Th3P4-type La3Te4 by r2SCAN+rVV10 => magnetization M 0.00 μ_B/atom
ZrLiSb (space group P6_3/mmc, no. 194) by r2SCAN => magnetization M 0.30 μ_B/atom
LuSrLiN2 (space group P3m1, no. 156) by r2SCAN => magnetization M 0.00 μ_B/atom
RbSCN (space group Ima2, no. 46) by r2SCAN+rVV10 => magnetization M 0.00 μ_B/atom
TiZrN2 (space group R-3m, no. 166) by r2SCAN => magnetization M 0.00 μ_B/atom
lithium niobate-type TiMgO3 by r2SCAN => magnetization M 0.00 μ_B/atom
Sn2TeI2 (space group P-3m1) by r2SCAN => magnetization M 0.00 μ_B/atom
HfKS2 (space group R-3m, no. 166) by r2SCAN+rVV10 => magnetization M 0.00 μ_B/atom
PbSnI4 (space group Pmm2) by HSE06+D3 => magnetization M 0.00 μ_B/atom
Sc3BiY2O9 (space group P6_3cm, no. 185) by r2SCAN => magnetization M 0.00 μ_B/atom
Li2SeCl6 (space group P1, no. 1) by r2SCAN+rVV10 => magnetization M 0.00 μ_B/atom
BaNa2SbH (space group P4/mbm, no. 127) by r2SCAN+rVV10 => magnetization M 0.00 μ_B/atom